Computed values

| crystal | system | functional | remark | thermochemical threshold at 0 K [eV] |
|---|---|---|---|---|
| the gas-phase dissociative ionization e⁻ + Pt(CO)4 → Pt(CO)3⁺ + CO + 2 e⁻ | - | PBE0-D3(BJ)//ωB97X-D3(BJ) | not checked against measurements | 9.31 |
| dipolar dissociation (DD) of an isolated SiF3(OAc) molecule by electron impact to give SiF3⁻ and isomerized OAc⁺ | - | PBE0-D3(BJ)//ωB97X-D3(BJ) | not checked against measurements | 10.65 |
| gas-phase dissociative ionization e⁻ + SiMe3(nPr) → SiMe3⁺ + nPr + 2 e⁻ | - | r2SCAN-D4//ωB97X-D3(BJ) | not checked against measurements | 9.73 |
| gas-phase dissociative electron attachment e⁻ + Fe(C4H6)(CO)2 → Fe(CO)2⁻ + 1,3-C4H6 | ligand: butadiene | ωB97M-V//ωB97X-D3(BJ) | not checked against measurements; a ground state's spin is unsure; spin-contaminated | 1.07 |
| gas-phase dissociative electron attachment e⁻ + SnMe3(NH2) → SnMe3⁻ + NH2 | - | CCSD(T)//ωB97X-D3(BJ) | not checked against measurements | 1.72 |
| Cl-atom loss on electron ionization of gaseous HfHCl2 (products: HfHCl⁺ + Cl + 2 e⁻) | - | r2SCAN-D4//ωB97X-D3(BJ) | not checked against measurements | 12.66 |
| gas-phase dissociative electron attachment e⁻ + AlMe2(SiCl3) → AlMe(SiCl3)⁻ + CH3 | - | CCSD(T)//ωB97X-D3(BJ) | not checked against measurements | 1.28 |
| the gas-phase dissociative ionization e⁻ + Ge(NCO)4 → Ge(NCO)3 + NCO⁺ + 2 e⁻ | - | ωB97M-V//ωB97X-D3(BJ) | not checked against measurements | 15.76 |